Calculated properties

According to PET-OMat-S (machine-learned potential), HfMoC (Fmmm) has a G_VRH of 94.59 GPa, a Hill-averaged Young's modulus of 249.3 GPa, a Voigt-Reuss-Hill Poisson ratio ν_VRH of 0.318, a polycrystalline P-wave velocity of 5.405 km s⁻¹, a transverse elastic wave velocity in the polycrystal of 2.794 km s⁻¹ and a Debye characteristic temperature from elastic data of 395.2 K.

At the SevenNet-l3i5 (machine-learned potential) level, CLaN2O2Y (P3m1, No. 156) shows a G_VRH of 28.56 GPa, a Hill-averaged Young's modulus of 78.84 GPa, a second-order elastic constant C11 of 153.9 GPa, a second-order elastic constant C12 of 77.98 GPa, a second-order elastic constant C13 of 82.97 GPa and a second-order elastic constant C33 of 199.4 GPa.

According to PET-OMat-S (machine-learned potential), Cl6InNa2Sc (R3, No. 146) has a G_VRH of 6.92 GPa, a Hill-averaged Young's modulus of 18.43 GPa, a second-order elastic constant C11 of 28.41 GPa, a second-order elastic constant C12 of 14.53 GPa, a second-order elastic constant C13 of 13.08 GPa and a second-order elastic constant C33 of 25.86 GPa.

According to PET-OMat-S (machine-learned potential), As2Mg2NaRb (P4mm, No. 99) has a G_VRH of 11.77 GPa, a Hill-averaged Young's modulus of 28.62 GPa, a second-order elastic constant C11 of 61.33 GPa, a second-order elastic constant C12 of 6.23 GPa, a second-order elastic constant C13 of 11.56 GPa and a second-order elastic constant C33 of 12.03 GPa.

According to PET-OMAD-S+D3(BJ) (machine-learned potential), AlBr4I2MgTl (C2, No. 5) has a G_VRH of 7.63 GPa, a Hill-averaged Young's modulus of 20.62 GPa, a Voigt-Reuss-Hill Poisson ratio ν_VRH of 0.350, a polycrystalline P-wave velocity of 2.595 km s⁻¹, a transverse elastic wave velocity in the polycrystal of 1.245 km s⁻¹ and a Debye characteristic temperature from elastic data of 132.6 K.

At the PET-OMat-S (machine-learned potential) level, Cu2Ir2Rh (C2/m, No. 12) shows a G_VRH of 108.0 GPa, a Hill-averaged Young's modulus of 279.1 GPa, a Voigt-Reuss-Hill Poisson ratio ν_VRH of 0.292, a polycrystalline P-wave velocity of 4.950 km s⁻¹, a transverse elastic wave velocity in the polycrystal of 2.683 km s⁻¹ and a Debye characteristic temperature from elastic data of 373.4 K.

According to PET-OMat-S (machine-learned potential), Pd10TaV (C2/m, No. 12) has a G_VRH of 70.25 GPa, a Hill-averaged Young's modulus of 185.2 GPa, a Voigt-Reuss-Hill Poisson ratio ν_VRH of 0.318, a polycrystalline P-wave velocity of 4.729 km s⁻¹, a transverse elastic wave velocity in the polycrystal of 2.441 km s⁻¹ and a Debye characteristic temperature from elastic data of 328.4 K.

According to MACE-MPA-0 (machine-learned potential), BeAg2SnTe3Se (P1) has a G_VRH of 14.30 GPa, a Hill-averaged Young's modulus of 38.46 GPa, a Γ-point frequency of the computational cell's topmost phonon branch of 437.8 1/cm, a mixing energy relative to BeAg2SnSe4 and BeAg2SnTe4 in the I-4 structure of 6.760 meV per atom, a Voigt-Reuss-Hill Poisson ratio ν_VRH of 0.345 and a polycrystalline P-wave velocity of 3.256 km s⁻¹.